Crystal	Space group	System	Theory	Remark	Result
beta-Si$_{3}$N$_{4}$	-	substitutional Ag impurity at the Si site (Ag$_{\mathrm{Si}}$), charge -1, spin 1, about Cs symmetry, nucleus: N with 2 Si at 1.69 Å and 1 Ag at 2.03 Å, 2.03 Å from the atom with the most spin	r²SCAN on HSE06 geometries	-	C$_{Q}$(¹⁴N) -2.35 MHz; net spin within the atom's Voronoi cell 0.351 electrons
gaseous Ni(Me-amd)2	-	Me-amd: N,N'-dimethylacetamidinate	r²SCAN-D4//ωB97X-D3(BJ)	-	ΔE$_{ST}$ (triplet minus singlet) 35.5 kJ/mol
the reaction HCN* → CH* + N* on Mo/Si-terminated tetragonal MoSi2(110)	-	-	optB88-vdW//rev-vdW-DF2	not checked against measurements	reaction energy with each species adsorbed separately -1.26 eV
pristine monoclinic HfO$_{2}$($\bar{1}$11) slab after swapping 6.9 O atoms per nm² for 2 Br atoms each	-	removal of one surface atom as HfBr4(g), 1.31 nm² supercell	rev-vdW-DF2//r²SCAN+rVV10	not checked against measurements; a rebuilt layer, which a real surface needn't reach; an upper bound	minimum removal energy over the sites sampled, any ligands coming from the surface 0.34 eV
trigonal V$_{2}$N	P$\bar{3}$1m	Pd diffusing by the vacancy mechanism, substituting for V, as a complex with a vacant V site	r²SCAN	-	Bader charge of Pd in the lowest-energy configuration -0.21 e; Pd magnetic moment in the lowest-energy configuration 0 Bohr magnetons; ground-state relaxation volume 0.3 Å3; d$_{min}$(Pd-N) in the lowest-energy configuration 2.03 Å
protonolysis reaction Ti(OH)$_{3}$F(g) + H$_{2}$O(g) → Ti(OH)$_{4}$(g) + HF(g)	-	-	transition-state theory with Eckart tunneling on ωB97M-V//ωB97X-D3(BJ)	this method missed its lab check on rates	log₁₀ of the second-order rate constant (cm³ molecule⁻¹ s⁻¹) in the infinite-pressure limit at 100 °C -19.0; log₁₀ of the second-order rate constant (cm³ molecule⁻¹ s⁻¹) in the infinite-pressure limit at 200 °C -17.9; log₁₀ of the second-order rate constant (cm³ molecule⁻¹ s⁻¹) in the infinite-pressure limit at 300 °C -17.2; log₁₀ of the second-order rate constant (cm³ molecule⁻¹ s⁻¹) in the infinite-pressure limit at 400 °C -16.7
cuprite (Cu$_{2}$O)	-	H–vacancy defect pair (H$_{\mathrm{i}}$–V$_{\mathrm{O}}$), charge +1, atom: O with 4 Cu at 1.84 to 1.85 Å, 3.6 Å from the defect	r²SCAN	the H fills the vacancy	ground-state Bader charge of O -1.09 e; Δq$_{Bader}$(O) relative to the pristine bulk 0.01 e
α-cristobalite SiO$_{2}$(101) surface with 4.9 single silanol groups per nm²	-	O atom (in C4H13N2O3Si; bonded to H and O; accepting an H bond from O, donating an H bond to O) of the adsorbed product of the step O-SiH(NMe2)2* + O3 → O-SiH(NMe2)(NMeCH2-OOOH)* (earlier: SiH(NMe2)3 binds at O-H and loses NMe2 as HNMe2), θ = 0.61 nm⁻²	PBEsol ΔSCF on r²SCAN+rVV10 geometries	its lab check passed, but had no case like this; the product may have lower forms; less sure, as electrons probably drifted into a level that the hole pulls down	O 1s core ionization energy (relative to the vacuum level of the surface with no adsorbate, calibrated using one experimental peak) 539.32 eV; O 1s CLS relative to the substrate component 1.38 eV
a Si vacancy with 4 N in place of 4 C beside it near the interface of nitrided SiO2 on the polar faces of 4H-SiC	-	3.2 Å into the 4H-SiC from interface 1, the Si face, (0001), of 4H-SiC against nitrided SiO2	HISS	one site in one model; shallow levels aren't counted	equilibrium charge state for E$_{F}$ = E$_{VBM}$ of 4H-SiC 2 e; equilibrium charge state at E$_{F}$ = E$_{C}$ in 4H-SiC 0.00 e
bare AlAs(110)	-	reaction Te(C2H5)2(g) → TeC2H5* + C2H5* (dissociative adsorption; TeC2H5 goes to the As atom and C2H5 to the Al atom) at two bonded surface atoms (bare Al and bare As), cell area 1.36 nm²	transition-state theory on rev-vdW-DF2//r²SCAN+rVV10	r2SCAN+rVV10 missed its lab check on barriers	common logarithm of the rate coefficient in s⁻¹ for reaction from the adsorbed state at T = 400 °C 3.0; common logarithm of the rate coefficient in s⁻¹ for reaction from the adsorbed state at T = 550 °C 4.9; common logarithm of the rate coefficient in s⁻¹ for reaction from the adsorbed state at T = 700 °C 6.3
Si	-	interstitial Ca (Ca$_{\mathrm{i}}$), charge 0, spin 1, about C3v symmetry, nucleus: Si with 4 Si at 2.31 to 2.49 Å and 1 Ca at 2.56 Å, 2.56 Å from the atom with the most spin, mean of 3 alike	HSE06	probably depends on the cell's size	net spin within the atom's Voronoi cell 0.031 electrons; s-orbital spin population in the atom's PAW sphere 0.010 electrons; p-orbital spin population in the atom's PAW sphere -0.001 electrons; d-projected spin magnetization within the atom's PAW sphere 0.004 electrons
tetragonal SrTiO$_{3}$(001) with TiO$_{2}$ termination, initially bare, after uptake of 7.4 HF/nm²	-	removal of one surface atom as TiF4(g), 1.21 nm² supercell	RPBE//r²SCAN+rVV10	not checked against measurements; a rebuilt layer, which a real surface needn't reach; an upper bound	minimum removal energy over the sites sampled, any ligands coming from the surface 2.87 eV
4H-SiC(11$\bar{2}$0) dosed from the pristine state to 3.7 adsorbed HCl per nm²	-	removal of one surface atom as SiCl(g), 1.07 nm² supercell	r²SCAN+rVV10	not checked against measurements; an upper bound	minimum removal energy over the sites sampled, any ligands coming from the surface 9.26 eV
hydroxylated (111) surface of bixbyite-type Y$_{2}$O$_{3}$ with a bridging OH coverage of 3.1 nm⁻²	-	C atom (in C6H6N; bonded to H and 2 C; C-C 1.38 to 1.40 Å; one of 2 alike) of the adsorbed product of the step OH* + aniline → NHPh* + H2O, θ = 0.52 nm⁻²	r²SCAN ΔSCF on r²SCAN+rVV10 geometries	not checked against measurements; the product may have lower forms	core-level C 1s binding-energy shift (relative to C bonded to H and 2 C in gaseous aniline, C-C 1.39 to 1.40 Å) -0.91 eV; initial-state part of the C 1s shift (relative to C bonded to H and 2 C in gaseous aniline, C-C 1.39 to 1.40 Å) 0.21 eV; final-state (screening) part of the C 1s shift (relative to C bonded to H and 2 C in gaseous aniline, C-C 1.39 to 1.40 Å) -1.12 eV
ZrHfO$_{4}$	Pc	Y–Sc defect pair (Y$_{\mathrm{Hf}}$–Sc$_{\mathrm{Hf}}$), polar o-phase, (001) planes stacked Hf/Zr/Hf/Zr, q = 0	r²SCAN	such values missed their lab check	O 1s XPS binding energy shift from the pristine host (initial-state approximation, one atom 1.3 Å away from the defect center) -0.34 eV; O 1s XPS binding energy shift from the pristine host (initial-state approximation, one atom 1.4 Å away from the defect center) -0.45 eV; O 1s XPS binding energy shift from the pristine host (initial-state approximation, one atom 2.5 Å away from the defect center) -0.11 eV; O 1s XPS binding energy shift from the pristine host (initial-state approximation, one atom 2.8 Å away from the defect center) -0.38 eV; O 1s XPS binding energy shift from the pristine host (initial-state approximation, one atom 2.9 Å away from the defect center) -0.26 eV; initial-state O 1s BE shift vs. pristine bulk (one atom at 3.0 Å from the defect center, lower-valued of 2 distinct environments there) -0.25 eV
TiO$_{2}$(110) (rutile, chlorinated, terminal Cl: 2.6 nm⁻², bridging Cl: 2.6 nm⁻²)	-	etch step *TiCl2 + *O + HF(g) + HF(g) → *TiCl2-F + *O-H + HF(g), where F is shared with Ti (HF splitting its H-F bond over TiCl2 and O, with a second HF as the proton's relay), initial bonds (Å) of one Ti at the site: O 1.83, O 1.84, O 1.96, O 2.01, Cl 2.47, Cl 2.50, cell area (nm²): 1.15	ωB97M-V//r²SCAN+rVV10	not checked against measurements; includes the strain of a crowded layer; sensitive to the slab's thickness	E$_{coads}$ of both molecules before reaction (negative if bound) -1.78 eV
rupture of the Si–Si bond in SiHF$_{2}$-SiH$_{3}$ (a cluster representing silicon) by hydrolysis in aqueous medium with NH$_{3}$ as promoter	-	3 additional explicit H₂O, etchant at 1 mol L⁻¹, alternative pathway (associative) rather than the lowest found	LC-ωPBE-D3(BJ)/SMD//B3LYP-D4	this method missed its lab check	ΔG‡ at 25 °C (maximum rise in G from the reactants or any prior minimum) 74.8 kJ/mol
Ru	P63/mmc	Cu-O pair (Cu on Ru's site and interstitial O), 96-site supercell, 1.80 Å apart, sharing no host neighbours, O beside 3 Ru	PBEsol on rescaled r²SCAN geometries	not checked against measurements; the interaction reaches far, so further shells and periodic images may matter	binding energy of the complex (positive if association is favoured) 0.537 eV
formation of CH₃* and an adsorbed silicon atom from SiCH₃* on silicon/titanium-terminated Ti₅Si₃(0001)	-	-	rev-vdW-DF2	the program warned about an electronic state; the barrier may be too low, as DFT didn't follow the whole path	d$_{TS}$(C-Si), breaking bond 2.85 Å; ν‡ (magnitude of the imaginary frequency, fixed slab) 122 cm⁻¹; ZPE correction to E$_{a}$,fwd -0.07 eV
a-HfO$_{2}$ on monolayer WS$_{2}$	-	O atom (bonded to 3 Hf at 2.02 to 2.20 Å; 2.2 Å from the defect's centre; 4.1 Å into the amorphous HfO2 from the interface) at an O vacancy (charge +2; 3.2 Å into the amorphous HfO2 from the interface) in a stack	HSE06 ΔSCF on HSE06+D3(BJ) geometries	atoms' shifts narrowly missed their lab check; one small model of the interface	ΔBE(O 1s) vs. the interior mean of defect-free amorphous HfO$_{2}$ 0.84 eV
single Ga impurity atom in glassy SiOₓ with x = 1.75	-	net charge 0, mean of per-cell minimum-energy sites	r²SCAN+rVV10 on r²SCAN geometries	not checked against measurements; the glass is a bond-switching model	formation energy in the Ga-rich limit (bulk Ga reference) 2.12 eV; insertion energy relative to an isolated Ga atom -0.91 eV
amorphous InGaZnO$_{4}$ with a surface OH density of 6.9 nm⁻²	-	band of the wag of SiH2 bonded to N and O (one mode per cell) at the reacting site before the step O-H* + O-SiH2(NHtBu)* → (O)2SiH2* + tBuNH2 (earlier: SiH2(NHtBu)2 binds at O-H and loses NHtBu as tBuNH2), 1.2 nm² surface cell	r²SCAN+rVV10	not checked against measurements; one small patch, and a learned potential made the glass	per-cell infrared absorption intensity for light polarized normal to the surface 1.6 km/mol
gas-phase reaction Ni(PF3)4 → Ni(PF3)3 + PF3	-	-	a collision-limit estimate on CCSD(T)//PBE0-D3(BJ) with Lindemann falloff	not checked against measurements	log10 of the upper limit to the rate constant in s⁻¹ at 300 °C in 100 Pa of N$_{2}$ 5.4
bare Ir(111)	-	band of the bend of CH bonded to two C and Ru (mixed with the C-C stretch of CH bonded to two C and Ru; the highest in wavenumber of 5 such; one mode per cell) at the reacting site after the step Ru(EtCp)2 → C14H17Ru* + H* (Ru(EtCp)2 dissociates at a C-H bond of an ethyl's CH3), 1.0 nm² cell	r²SCAN+rVV10	not checked against measurements; the product may have lower forms	per-cell infrared absorption intensity for light polarized normal to the surface 0.0 km/mol